First-principles data

Formula	System	Functional	Remark	Result
clean (001)-oriented β-Mo2N slab	etch step *NH2 + *NH → *N + NH3(g) (NH3 forming from NH2 and a neighbouring NH; once the site has reacted with 3 HCl), A = 1.44 nm² per surface cell	r2SCAN+rVV10	r2SCAN+rVV10's magnetism here may be an artefact; the surface is metastable, as it has a lower form	Bader charge of the reacting H atom at the transition state 0.49 e
hydroxylated rutile SnO2 (110) surface with terminal and bridging OH densities of 4.7 and 4.7 nm⁻² respectively	reaction O-H* + InMe3 → O-InMe2* + CH4 (first ligand exchange), lateral cell area of 1.29 nm²	r2SCAN+rVV10	other bonds change too; sensitive to the slab's thickness	Bader charge of the reacting H atom at the transition state 0.53 e; Bader charge of the reacting In atom at the transition state 1.39 e; Bader charge of the reacting C atom at the transition state -0.47 e
bare (0001) face of hexagonal-phase La2O3	etch step *OH + *OH → *O + H2O(g) (H2O forming from OH and a neighbouring OH; once the site has reacted with 2 HCl), 1.20 nm² slab model	r2SCAN+rVV10	other bonds change too; charges from the smooth valence density	Bader charge of the reacting H atom at the transition state 0.63 e
hydroxylated m-HfO2(-111) with 2.3 terminal OH, 2.3 bridging OH and 2.3 H2O per nm²	reaction O-H* + WF6 → O-WF5* + HF (first ligand exchange), lateral cell size 1.31 nm²	r2SCAN+rVV10	charges from the smooth valence density	Bader charge of the reacting H atom at the transition state 0.71 e; Bader charge of the reacting W atom at the transition state 3.26 e; Bader charge of the reacting F atom at the transition state -0.76 e